Simulation summary

PBEsol predicts that the (001) ScTaGe surface (#129) has a surface energy of 1.17 J/m2.